First-principles data

Q: What does DFT-HSE06 give for N substituting for O (next to 2 In and 1 Sc) in K2ScInO4 (P2/m) (1 in 16)?
A: The length of lattice vector a is 5.703 Å, the unit-cell parameter b is 3.264 Å, the lattice parameter c is 6.408 Å, the average nearest-neighbor distance at the 3-coordinate dopant site is 2.222 Å and the per-atom volume change ΔV/V_0 is 0.875 %.

Q: What does HISS give for the point defect V_Ge⁰ (site 1 of 5) in monoclinic Ge7 Sn1 (C2/m, no. 12) (32-atom supercell)?
A: The electronic density of states near the Fermi level (within about 0.4 eV) is 0.130 states/eV per atom.

Q: What does DFT-HSE06 give for trigonal Co4 Ir1 Pt1 (101̄0) (P3̄m1, no. 164) (4.5 Å thick film)?
A: The magnetic moment is 1.58 μ_B/atom.

Q: What does DFT-HSE06 give for the point defect Li_Ge in epsilon-Fe₃Ge (on 1 of 6 sublattice sites)?
A: The electronic density of states near the Fermi level (within about 0.4 eV) is 0.328 states/eV per atom, the spin polarization ratio near the Fermi energy is -40.29 %, the net magnetic moment of the simulation cell (spin only) is 53.16 μB and the largest local spin magnetic moment μ_spin is 3.115 μB.

Q: What does B3LYP give for Cl substituting for Se (site 6 of 6) in YTlP2Se6 (P21) (4.17% Cl)?
A: The calculated HOMO-LUMO gap is 1.369 eV, the net magnetic moment of the simulation cell (spin only) is 1 μB and the largest local spin magnetic moment μ_spin is 0.182 μB.

Q: What does DFT-HSE06 give for a neutral Mg interstitial in Mg5Cd3S8 (P-4) (32-atom cell)?
A: The displacement d_max of the most displaced host atom is 1.468 Å.

Task: estimate the DFT (LDA) result for the point defect Al_S (site 2 of 3) in monoclinic titanium trisulfide (TiS₃) (P2₁/m, no. 11) (on 1 of 24 sublattice sites) (remark: doubtful).
Answer: net magnetic moment of the simulation cell (spin only) 0.046 μB and largest local spin magnetic moment μ_spin 0.009 μB

Q: What does HSE12+SOC give for triclinic Ga1 In3 P2 Sb2 (P1, no. 1)?
A: The calculated largest spacing between adjacent energy levels near the Fermi level is 0.464 eV and the calculated HOMO-LUMO gap is 0.464 eV.

Task: estimate the DFT-HSE06 result for monoclinic Li1 Pt1 Sr2 (Cm, no. 8).
Answer: electronic density of states near the Fermi level (within about 0.4 eV) 0.503 states/eV per atom

Q: What does DFT-r2SCAN give for the point defect V_Mo⁰ in tetragonal Mo1 Rh1 Zr2 (P4/mmm, no. 123) (32-atom supercell, referenced to the pure elements)?
A: The ΔE_f is 1.77 eV.

Q: What does DFT-r2SCAN give for a (001)-oriented surface of monoclinic silver sulphite (Ag₂SO₃) (P2₁/c, no. 14) (14.1 Å thick film)?
A: The electron affinity χ is 3.46 eV.

Task: estimate the DFT-r2SCAN result for Pt3Au (Pm-3m).
Answer: θ_D from elastic constants 218.5 K

Task: estimate the SCAN result for MgZnCdS2Se (Cc) (remark: doubtful: it includes the strain energy of another functional's geometry).
Answer: formation energy -1.08 eV per atom

Q: What does SOGGA give for the point defect La_V in paramontroseite vanadium dioxide (Pnma, no. 62) (on 1 of 8 sublattice sites) (remark: doubtful: it includes the strain energy of another functional's geometry)?
A: The energy of substitution is -1.94 eV.

Task: estimate the DFT-PBEsol result for trigonal B1 In1 P2 (112̄0) (P3m1, no. 156) (3.6 Å thick film).
Answer: γ_surf 0.16 J/m2

Task: estimate the DFT-r2SCAN result for trigonal Ga2 La1 Ni2 Sc1 (101̄0) (P3̄m1, no. 164) (3.7 Å thick film).
Answer: electronic density of states near the Fermi level (within about 0.2 eV) 0.866 states/eV per atom